First-principles data

## SnNiTe$_2$ in No. 166
r2SCAN results
crystallographic density D$_x$: 7.479 g/cm³
avg. NN distance r$_{NN}$: 2.796 Å
unit cell dimension a: 4.019 Å
c lattice constant: 20.60 Å
mean distance d$_{avg}$ of the 6 nearest atoms from the Ni site: 2.692 Å

## MgY3O in Pm-3m
r2SCAN results
ΔH$_f$: -1.35 eV atom⁻¹

## ordered Ba$_{0.5}$Sr$_{0.5}$Mg$_2$InGa in No. 38
LDA results
mean density of states in a window of roughly ±0.2 eV centred on E$_F$: 0.509 states/eV per atom

## YAuOS in Cmme
evGW0@PBEsol results
calculated E$_{gap}$: 0.84 eV

## PdZrTiHf in No. 99
PBEsol results
electrical resistivity at 300 K: 37.3 uOhm cm

## ordered BaSe$_{0.25}$Te$_{0.75}$ in No. 65
LDA results
hole conductivity effective mass (directional harmonic mean): 0.428 m₀

## BiFe$_2$NaO$_6$ in No. 146
PBEsol results
B$_0$: 138 GPa

## In$_2$AuTi in No. 123
PBEsol results
Debye temperature from elastic constants: 264.2 K

## GaB$_3$P$_4$ in No. 8
RPA@r²SCAN results
excess enthalpy over a mechanical mixture of P63mc BP and P63mc GaP: 207.8 meV per atom

## ordered In$_{0.75}$Ga$_{0.25}$P$_{0.5}$As$_{0.5}$ in No. 8
r²SCAN0 results
calculated E$_{gap}$: 1.92 eV

## SnGa$_5$ in No. 65
PET-OMAD-S (machine-learned potential) results
volume per atom: 19.3 Å³ per atom

## Zn$_3$AuMg$_2$ in No. 166
r²SCAN+SOC results
mean density of states in a window of roughly ±0.2 eV centred on E$_F$: 0.245 states/eV per atom

## HgAu$_2$SiTe$_4$ in No. 121
r2SCAN results
volume per atom: 31.0 Å³ per atom

## BNT (NaBiTi$_2$O$_6$) in No. 44
DD-RSH-CAM+SOC results
calculated E$_{gap}$: 4.13 eV
experiment: Na0.5Bi0.5TiO3 (alloy, R3c): optical gap 3.03 eV (ceramic, UV-visible)

## Cd2Hg2SeTe3 in R3m
SCAN results
remark: doubtful: it includes the strain energy of another functional's geometry
ΔH$_f$: -0.33 eV atom⁻¹

## ordered Hf$_{0.25}$Zr$_{0.75}$O$_2$ in No. 121
PBEsol results
average lattice thermal conductivity at 300 K: 3.930 W/mK
lattice thermal conductivity perpendicular to the c axis at 300 K: 4.229 W/mK
lattice thermal conductivity parallel to c (300 K): 3.331 W/mK
mean κ$_{lat}$ of the monoisotopic crystal at T = 300 K: 3.937 W/mK

## ordered Sn$_{0.125}$Ge$_{0.125}$Si$_{0.75}$ in No. 156
LDA results
lowest optical phonon frequency at Γ (imaginary shown as negative): 55.39 cm⁻¹

## Cu$_2$Sr$_3$O$_5$ in No. 71
MACE-MPA-0 (machine-learned potential) results
G$_{VRH}$: 57.18 GPa
Young's modulus (Voigt–Reuss–Hill average): 144.6 GPa
ν$_{VRH}$: 0.265
polycrystalline longitudinal elastic wave velocity v$_l$: 5.740 km/s
isotropic aggregate V$_S$: 3.248 km/s
Debye temperature from elastic constants: 442.0 K

## SnAg$_4$Sb in No. 123
AM05 results
calculated E$_{gap}$: 0.00 eV

## CuCs$_5$O$_2$Te in No. 123, at 1 GPa
r2SCAN results
remark: doubtful
static relative permittivity: 9.4

## TaAsO$_5$ in No. 85
r2SCAN results
remark: doubtful: two programs disagree under PBEsol
hole conductivity effective mass (directional harmonic mean): 2.918 m₀

## Sn2Si3 in R3m
PBEsol results
lowest optical phonon frequency at Γ (imaginary shown as negative): 40.81 cm⁻¹
average lattice thermal conductivity at 300 K: 34.30 W/mK
lattice thermal conductivity perpendicular to the c axis at 300 K: 38.54 W/mK
lattice thermal conductivity parallel to c (300 K): 25.83 W/mK
mean κ$_{lat}$ of the monoisotopic crystal at T = 300 K: 38.41 W/mK

## MgZn7S5Se3 in P3m1
r2SCAN results
ΔH$_f$: -0.99 eV atom⁻¹

## Cu$_4$PtTa in No. 216
PBEsol results
volume per atom: 12.6 Å³ per atom